DFT results

## ZnSiN<sub>2</sub> (P3m1, no. 156), V<sub>Si</sub><sup>0</sup> defect, 36-atom supercell, referenced to the pure elements
PET-OMat-S (machine-learned potential) results
defect formation energy: 5.0 eV

## Sb<sub>2</sub>Se<sub>3</sub>, Se<sub>Sb</sub><sup>0</sup> defect in a sheet, 35-site supercell, μ_Se at the Se-rich limit
SevenNet-l3i5 (machine-learned potential) results
defect formation energy: 0.5 eV

## InAlSb2 (P3m1), neutral In interstitial, 36-atom cell, from the pure elements
PET-OMat-S (machine-learned potential) results
defect formation energy: 1.1 eV

## HfZrC2 (P4/nmm), neutral C vacancy (next to 1 Hf and 5 Zr), 32-atom cell, from the pure elements
GGA-PBEsol results
defect formation energy: 1.3 eV

## ordered Sn<sub>0.25</sub>Ge<sub>0.5</sub>Si<sub>0.25</sub>O<sub>2</sub> (Cmm2, no. 35), V<sub>O</sub><sup>0</sup> defect (next to 2 Ge and 1 Si), 24-atom supercell, referenced to the pure elements
GGA-PBE results
defect formation energy: 4.1 eV

## Sc<sub>4</sub>COCl<sub>4</sub>, C<sub>Cl</sub><sup>0</sup> defect (site 1 of 2) in a sheet, 20-atom supercell, referenced to the pure elements
GGA-PBEsol results
defect formation energy: 5.4 eV

## CuIr (P-6m2, no. 187), V<sub>Ir</sub><sup>0</sup> defect, 36-site supercell, μ_Cu at the Cu-rich limit
PET-OMat-S (machine-learned potential) results
defect formation energy: 2.0 eV

## InGa3TeSe3 (P3m1), neutral Se vacancy (site 1 of 3), under -2.4% of biaxial strain in the (0001) plane (on the ordered crystal's own axes), 32-atom cell, from the pure elements
MACE-MPA-0+D3(BJ) (machine-learned potential) results
defect formation energy: 3.0 eV